DFT results

| formula | symmetry | functional | remark | highest zone-center phonon frequency [cm⁻¹] |
|---|---|---|---|---|
| 1T-vanadium diselenide | - | LDA | doubtful; without LO-TO splitting | 365 |
| BaSr$_{2}$Ga$_{4}$O$_{9}$ | R32, No. 155 | r²SCAN | doubtful; without LO-TO splitting | 732 |